## romarchite (stannous oxide), 2D form, layer count 2
PBE+D3(BJ) results
energy of cleavage: 0.57 J/m2

## H12CrN4Cl2I (C2/m), point defect Br(Cl), substituted fraction x = 1/4
DFT-PBEsol results
lattice parameter along the a axis: 9.229 Å
b lattice parameter: 8.102 Å
c: 7.588 Å
avg. dopant–NN distance (3 neighbors): 2.366 Å
relative change in mean atomic volume: 0.868 %